Q: What does r²SCAN give for YNi3ZnAl [P2/m]?
A: The hyperbolic window width is 0.00 eV and the interband ε2 averaged over 800–2500 nm is 33.